Simulation summary

With HSE06//r2SCAN+rVV10, we obtain for fluorinated monoclinic HfO2(001), with 7.6 bridging F per nm² (1.05 nm² cell) a highest occupied level of the slab's upper half (relative to vacuum) of -8.87 eV and a lowest unoccupied level of the slab's upper half (relative to vacuum) of -2.90 eV.
Calculations on the band of the Si-O stretch of OH bonded to Si (mixed with the motion of the slab's own bonds; bend of OH bonded to Si; 7 modes per cell) at the reacting site before the step Hf-O-H* + ZrCl4 → Hf-O-ZrCl3* + HCl (earlier: HfCl4 binds at O-H and loses Cl as HCl, then H2O replaces the grafted group's Cl with OH, releasing HCl (three times)) on low-cristobalite SiO2(101) (single-silanol coverage: 4.9 nm⁻²) (1.6 nm² cell) with rev-vdW-DF2 (remark: not checked against measurements) yield an infrared intensity (per cell, field normal to the surface) of 440 km/mol.
With LAK on r2SCAN geometries, we obtain for an O atom (bonded to 1 In and 2 Ga; 3.79 Å from the defect) at an O vacancy (charge 0; the missing O was bonded to 1 In and 2 Ga; nearest metals In at 1.4 Å, Ga at 1.5 Å, Ga at 2.5 Å, In at 3.4 Å and Ga at 3.6 Å) in indium gallium oxide (amorphous, 1 In per 5 Ga) (remark: such values missed their lab check; a learned potential made the glass) a quadrupole coupling C_Q of ¹⁷O of 4.58 MHz.
With DD-PBE0 on HSE06 geometries, we obtain for Si on As's site next to a vacancy of As in zinc-blende GaAs [F-43m] (charge +1, spin 1/2, about Cs symmetry, nucleus: Ga with 3 As at 2.40 Å, 4.34 Å from the atom with the most spin, mean of 2 alike) (remark: this charge is never the stable one; the isotropic part lacks core polarization) an isotropic ⁶⁹Ga hyperfine coupling a of 19.4 MHz and an axial ⁶⁹Ga hyperfine coupling b (A∥ = a + 2b) of 13.8 MHz.
With harmonic transition-state theory on optB88-vdW//rev-vdW-DF2, we obtain for the surface reaction CH3OH(ads) → CH3(ads) + OH(ads) on CO-covered Mo(321) (9.0 CO per nm²) (1.11 nm² cell) (remark: the same calculation in rev-vdW-DF2 missed its lab check on clean surfaces' barriers; the layer has a lower arrangement that the search missed; the search may have missed a lower arrangement of the layer; the barrier may be too low, as DFT didn't follow the whole path) a log10 of the forward rate constant in s⁻¹ (200 °C) of -1.1, a log10 of the forward rate constant in s⁻¹ (300 °C) of 1.6, a log10 of the forward rate constant in s⁻¹ (400 °C) of 3.5 and a log10 of the reaction probability per collision from the gas (300 °C, if the layer doesn't block it) of -5.2.
Calculations on the ligand transfer F* + AlCl(CH3)2 → Cl* + AlF(CH3)2, which hands Cl to a top Si atom (originally bonded to 3 N and 1 F) on (0001)-oriented β-Si3N4 with a mixed surface termination of F (6.0 per nm²) and NH (6.0 per nm²) (1.50 nm² cell) with transition-state theory on rev-vdW-DF2//r2SCAN+rVV10 (remark: r2SCAN+rVV10 missed its lab check on barriers; a higher saddle may lie on the way) yield a log10 of the rate of crossing the barrier in s⁻¹ (from the gas at 1 Torr, per free site, 150 °C) of -9.3, a log10 of the rate of crossing the barrier in s⁻¹ (from the gas at 1 Torr, per free site, 250 °C) of -7.6, a log10 of the rate of crossing the barrier in s⁻¹ (from the gas at 1 Torr, per free site, 350 °C) of -6.4, a log10 of the rate constant of crossing the barrier in s⁻¹ (from the adsorbed state, 150 °C) of -5.0, a log10 of the rate constant of crossing the barrier in s⁻¹ (from the adsorbed state, 250 °C) of -1.7 and a log10 of the rate constant of crossing the barrier in s⁻¹ (from the adsorbed state, 350 °C) of 0.4.
Calculations on Ge on the Hf site in HfZrO4 [Pc, monoclinic] (net spin 0 μB at charge 0 and 1 μB at charge -1) with HISS (remark: one charge is never the lowest (negative U)) yield a mass-weighted displacement ΔQ between the charge states (0/-1) of 5.00 amu^½ Å and a largest displacement of an atom between the charge states (0/-1) of 0.67 Å.
Calculations on a F–Sr defect pair (F(O)–Sr(Zr)) in monoclinic ZrO2 (charge -1, on the O site with 3 Zr at 2.05 to 2.16 Å) with r²SCAN (remark: such values missed their lab check) yield an initial-state O 1s binding-energy shift from the perfect crystal (one atom 2.3 Å from the defect's centre) of -0.44 eV, an initial-state O 1s binding-energy shift from the perfect crystal (one atom 2.5 Å from the defect's centre, the lower in value of 2 sorts there) of -0.65 eV, an initial-state O 1s binding-energy shift from the perfect crystal (one atom 2.5 Å from the defect's centre, the higher in value of 2 sorts there) of -0.58 eV, an initial-state O 1s binding-energy shift from the perfect crystal (one atom 2.8 Å from the defect's centre) of -0.63 eV, an initial-state O 1s binding-energy shift from the perfect crystal (one atom 3.1 Å from the defect's centre, the lower in value of 2 sorts there) of -0.53 eV and an initial-state O 1s binding-energy shift from the perfect crystal (one atom 3.1 Å from the defect's centre, the higher in value of 2 sorts there) of -0.07 eV.
With LAK + Landauer transport, we obtain for Ru occupying Mo sites at a symmetric tilt boundary in C11b MoSi2 (boundary plane (112), tilt axis [1-10]) (2.44 solute atoms per nm²) (remark: the same calculation in r2SCAN missed its lab check on pure metals' clean boundaries; may not be converged; sensitive to the cell, as the crystal has few channels) a specific resistance added to the clean boundary's of 22.4 fΩ m², a specific resistance of 38.8 fΩ m², a mean electron reflection probability of 81.8 % and a Landauer conductance per area of 0.02112 ×10¹⁵ S/m².
With rev-vdW-DF2//r2SCAN+rVV10, we obtain for the reaction Br* + H* → HBr(g) (recombinative desorption) at facing atoms of two dimer rows (Si-Br and Ge-H) on silicon (001)-2x1 passivated with hydrogen except at the sites involved (2.36 nm² cell) (remark: r2SCAN+rVV10 missed its lab check on barriers; no saddle was found) an activation barrier of 2.94 eV.
Calculations on a C atom (bonded to H, C and N; one of 2 alike) of intact adsorbed imidazole on Si(100)-(2×1), with one Cl on each dimer atom (coverage 0.85 per nm²) with r2SCAN ΔSCF on r2SCAN+rVV10 geometries (remark: not checked against measurements; a bond of the surface opens; less sure, as electrons probably drifted into a level that the hole pulls down) yield a core-level C 1s binding-energy shift (relative to C bonded to H, C and N in gaseous imidazole, a mean over 2 such atoms) of 0.74 eV and a final-state (screening) part of the C 1s shift (relative to C bonded to H, C and N in gaseous imidazole, a mean over 2 such atoms) of -1.86 eV.
Calculations on an F-decorated O vacancy near the SiO2/Si(001) interface in model 3 (0.3 Å into the Si from interface 1) with HISS (remark: one site in one model; shallow levels aren't counted) yield a stable charge with the Fermi level at the VBM of Si of 1 e and a stable charge with the Fermi level at the CBM of Si of -1 e.